Ge4Sn (C2/m) was studied in PET-MAD-S 1.6 (machine-learned potential), where its E_f equals 0.03 eV atom⁻¹.
Within SCAN+rVV10, YZr2Ga (Cmcm) (remark: doubtful: it includes the strain energy of another functional's geometry) is found to have an E_f of -0.39 eV atom⁻¹.
Fr3KBr3Cl (Amm2) was studied in HSE, where its E_f equals -1.90 eV atom⁻¹.
monoclinic BaSrMgSi2O7 (P2_1) was studied in SevenNet-0 (machine-learned potential), where its E_f equals -3.02 eV atom⁻¹.
SnGeAs4Te8 (C2/m) was studied in rev-vdW-DF2, where its E_f equals -0.06 eV atom⁻¹.
orthorhombic SrPb2F6 (Immm) was studied in SevenNet-l3i5+D3(BJ) (machine-learned potential), where its E_f equals -2.99 eV atom⁻¹.
tetragonal NpIr2Si2 (P4/nmm) was studied in r²SCAN (remark: not the ground state; doubtful: it includes the strain energy of another functional's geometry), where its E_f equals -0.98 eV atom⁻¹.
monoclinic CoNiCu2 (C2/m) was studied in GGA-PBEsol, where its E_f equals 0.13 eV atom⁻¹.
rhombohedral VSe2H (R3m) was studied in r²SCAN (remark: doubtful: it includes the strain energy of another functional's geometry), where its E_f equals -0.59 eV atom⁻¹.
Within SevenNet-0 (machine-learned potential), trigonal Ti9InGa2N3 (P-3m1) is found to have an E_f of -1.03 eV atom⁻¹.
Within OFR2, rhombohedral ZrTi6Sn4 (R-3m) is found to have an E_f of -0.43 eV atom⁻¹.
orthorhombic Ag2GeTe3 (Cmc2_1) was studied in PET-OMat-S+D3(BJ) (machine-learned potential), where its E_f equals 0.01 eV atom⁻¹.